{"compound": "Pb3GeSi6", "space_group": "R3m, No. 160", "system": "in the unit cell of Sn3GeSi6", "method": "PBE", "calculated band gap [eV]": 0.00}
{"compound": "Pb4SSe3", "space_group": "P4/mmm, No. 123", "method": "PBEsol", "remark": "doubtful: the gap is so narrow that the bands may be crossed or inverted", "calculated band gap [eV]": 0.12}
{"compound": "AlBN2", "space_group": "R3m", "system": "+1% uniaxial strain along [0001]", "method": "GW (G0W0 from PBE)", "calculated band gap [eV]": 4.48}
{"compound": "MoSe2", "system": "sheet", "method": "LAK", "calculated band gap [eV]": 1.48}
{"compound": "zinc-blende ZnSe", "space_group": "F-43m", "system": "+3.6% biaxial strain in the (001) plane, other dimensions held", "experimental value": "unstrained ZnSe (zincblende, F-43m): band gap 2.7 eV (298 K)", "method": "WC", "calculated band gap [eV]": 0.95}
{"compound": "GaSe", "space_group": "C2/m, No. 12", "experimental value": "GaSe (phase not stated): band gap 2.05 eV (298 K)", "method": "HSE06@PBE", "calculated band gap [eV]": 1.37}
{"compound": "AlInMgO4", "space_group": "R3m, No. 160", "system": "+2% axial strain in the [1-100] direction", "method": "HSE06+D4", "calculated band gap [eV]": 4.01}
{"compound": "Pb2ZrTiO6", "space_group": "Amm2", "system": "+4.5% biaxial strain in the (001) plane", "method": "PBEsol", "calculated band gap [eV]": 2.53}
{"compound": "YLaO3", "space_group": "P-3m1, No. 164", "system": "+3.38% shear deformation between [11-20] and [1-100]", "method": "PBE0", "calculated band gap [eV]": 5.85}
{"compound": "Ge2As2Te5", "space_group": "P-3m1", "system": "-3% biaxial strain in the (0001) plane", "method": "MS2", "calculated band gap [eV]": 0.00}
{"compound": "PbSiO4", "space_group": "Cmmm, No. 65", "method": "LDA", "remark": "doubtful", "calculated band gap [eV]": 0.26}
{"compound": "GeSi11", "space_group": "Cm", "method": "GFN1-xTB (tight binding)", "calculated band gap [eV]": 0.42}
{"compound": "ScLiO2", "space_group": "P41212, No. 92", "method": "HSE06", "calculated band gap [eV]": 5.92}
{"compound": "Nb2S5", "space_group": "C2, No. 5", "method": "PBE", "calculated band gap [eV]": 0.63}
{"compound": "BiZnK", "space_group": "P4/nmm, No. 129", "method": "PBEsol", "calculated band gap [eV]": 0.00}
{"compound": "GaInPAs", "space_group": "Cm, No. 8", "method": "GW (G0W0 from PBE)", "calculated band gap [eV]": 0.72}